DFT results

Within r2SCAN with semicore states, an O atom (bonded to 1 In, 1 Ga and 2 Zn at 2.04 to 2.24 Å) in amorphous In-Ga-Zn-O (In:Ga:Zn = 3:2:1) (quenched sample no. 2, free of defects) (remark: such values missed their lab check; a learned potential made the glass) is found to have a ¹⁷O quadrupole coupling C_Q (eQV_zz/h) of -1.13 MHz.